orthorhombic W2AuPd3 (space group Pmm2, no. 25) | PET-MAD-S 1.6 (machine-learned potential) | formation energy: 0.1 eV per atom
tetragonal Na2SrMgBi2 (space group P-4m2, no. 115) | hybrid DFT (HSE06) | formation energy: -0.5 eV per atom